First-principles data

crystal; space group; functional; result
Sr2Mg2Pt; C2/c; r²SCAN; "absorption cross section per unit volume of a small sphere in water from 400 to 700 nm 36 μm²/μm³; absorption cross section per unit volume of a small sphere in water from 700 to 1350 nm 6.0 μm²/μm³"
LuCu2Si2; I4/mmm; r²SCAN; average interband ε₂ between 800 and 2500 nm 24
YTaO2(TeO3)2; Cmce; HSE06; theoretical E_g 4.27 eV
Ni2RuPt; P4/mmm; r²SCAN; "plasma frequency 5.72 eV; RMS Fermi velocity 4.59 ×10⁵ m/s; figure of merit ρ_0λ 7.47 ×10⁻¹⁶ Ω m²; ħω_p,min 4.70 eV; Drude plasma energy (maximum over directions) 6.17 eV; product of bulk resistivity and mean free path (ρ_0λ) along the optimal axis 6.32 ×10⁻¹⁶ Ω m²"